{"formula": "Ga5AlP4Sb2", "sg": "No. 25", "xc": "r2SCAN", "orientationally averaged effective hole mass (harmonic average) [mₑ]": 0.245}
{"formula": "K2CsI2Br", "sg": "Immm", "xc": "PBEsol+D3(BJ)", "orientationally averaged effective hole mass (harmonic average) [mₑ]": 1.202}
{"formula": "K3RbF4", "sg": "Cmmm", "xc": "PBEsol", "remark": "doubtful", "orientationally averaged effective hole mass (harmonic average) [mₑ]": 3.210}
{"formula": "Pb2BiNbO6", "sg": "No. 146", "xc": "r²SCAN+rVV10", "orientationally averaged effective hole mass (harmonic average) [mₑ]": 0.660}
{"formula": "K2Na2SSe", "sg": "P4mm", "xc": "r2SCAN", "remark": "doubtful", "orientationally averaged effective hole mass (harmonic average) [mₑ]": 1.525}
{"formula": "Cd3PbSeTe3", "sg": "R3m", "xc": "PBEsol", "orientationally averaged effective hole mass (harmonic average) [mₑ]": 0.473}
{"formula": "RbSbCl3F", "sg": "No. 1", "xc": "r2SCAN", "remark": "doubtful", "orientationally averaged effective hole mass (harmonic average) [mₑ]": 1.952}
{"formula": "Pb6SiO8", "sg": "F-43m", "xc": "r2SCAN", "orientationally averaged effective hole mass (harmonic average) [mₑ]": 2.171, "max. Γ phonon freq. (computed cell) [cm-1]": 828.4}
{"formula": "Li2ZnSnS4", "sg": "No. 121", "xc": "vdW-DF-C09", "orientationally averaged effective hole mass (harmonic average) [mₑ]": 0.572, "isotropic shear modulus μ (Hill approximation) [GPa]": 19.02, "polycrystalline Young's modulus (Hill) [GPa]": 50.29, "C11 [GPa]": 65.92, "C12 [GPa]": 48.57}
{"formula": "LiRhS2", "sg": "No. 164", "xc": "HLE17", "orientationally averaged effective hole mass (harmonic average) [mₑ]": 1.561}
{"formula": "NaLiMgSe2", "sg": "No. 119", "xc": "PBEsol", "orientationally averaged effective hole mass (harmonic average) [mₑ]": 0.725}
{"formula": "ordered Al2Te0.5S2.5", "sg": "No. 1", "xc": "r2SCAN", "remark": "doubtful", "orientationally averaged effective hole mass (harmonic average) [mₑ]": 1.270}